{"compound": "ErHCl", "system": "sheet", "method": "r2SCAN+D3(BJ)", "energy of formation [eV per atom]": -1.79}
{"compound": "rhombohedral Sc₂AsS", "space_group": "R3̄m", "method": "r²SCAN", "energy of formation [eV per atom]": -1.90}
{"compound": "tetragonal MgSr₃Se₂S₂", "space_group": "P4mm", "system": "2 + 2 superlattice", "method": "r²SCAN", "mean electron mass [electron masses]": 0.42}
{"compound": "trigonal ordered Cd₀.₅Hg₀.₅Se₀.₅S₀.₅", "space_group": "P3m1", "system": "3 + 3 superlattice", "method": "PET-OMAD-S (machine-learned potential)", "energy of formation [eV per atom]": -0.28}
{"compound": "orthorhombic CoTiB₃", "space_group": "Cmcm", "method": "r2SCAN+rVV10", "energy of formation [eV per atom]": -0.77}
{"compound": "triclinic ordered La₂Se₁.₅S₁.₅", "space_group": "P1̄", "system": "2 + 2 superlattice", "method": "GW (G0W0 from r2SCAN)", "calculated band gap [eV]": 1.61}
{"compound": "TaSe2", "system": "sheet", "method": "vdW-DF3-opt2", "density of states within about 0.2 eV of the Fermi level [states/eV per atom]": 0.611}
{"compound": "tetragonal SnMgSe₂", "space_group": "P4/mmm", "system": "1 + 1 superlattice", "method": "GGA-PBEsol", "volume [Å³ per atom]": 23.7}
{"compound": "orthorhombic NiCoMo₂", "space_group": "Pmm2", "method": "GGA-PBEsol", "density of states within about 0.4 eV of the Fermi level [states/eV per atom]": 0.866, "shear modulus (Hill average) [GPa]": 100.3, "Young's modulus (Hill average) [GPa]": 268.2, "Poisson's ratio (Hill average)": 0.338, "longitudinal speed of sound in a polycrystal [km/s]": 6.326, "transverse speed of sound in a polycrystal [km/s]": 3.133}
{"compound": "monoclinic AuAgSr₂Ba₂O₄F₂", "space_group": "C2/m", "system": "4 + 4 superlattice", "method": "GGA-PBEsol", "energy of formation [eV per atom]": -2.34}
{"compound": "Y3PTe2", "space_group": "P-3m1", "method": "MACE-MPA-0 (machine-learned potential)", "energy of formation [eV per atom]": -1.50}
{"compound": "monoclinic PbCaLi₄P₂H₂", "space_group": "C2/m", "system": "2 + 2 superlattice", "method": "GGA-PBEsol", "energy of formation [eV per atom]": -0.51}